Calculations on a (101)-oriented tetragonal MgCdSn$_{2}$P$_{4}$ surface (I$\bar{4}$) with r2SCAN+rVV10 yield a surface energy σ of 0.88 J/m².

With r²SCAN, we obtain for the (001) surface of Ba6Y2Ga4O15 (P2/c) a surface energy σ of 0.99 J/m².

Calculations on a (10$\bar{1}$2)-oriented 1H-CaAlSi surface (P$\bar{6}$m2) with r²SCAN yield a surface energy σ of 0.99 J/m².

Calculations on a (0001)-oriented hexagonal BaGa(BO$_{3}$)F$_{2}$ surface (P6$_{3}$/m) with r²SCAN yield a surface energy σ of 0.62 J/m².